Calculated properties

Crystal	Symmetry	Method	Elastic constant C13 [GPa]	Elastic constant C33 [GPa]	Elastic constant C44 [GPa]	ν_VRH
K₂CuIrH₆	P3̄m1, no. 164	PBEsol+SOC	0.37	167.8	2.67	0.300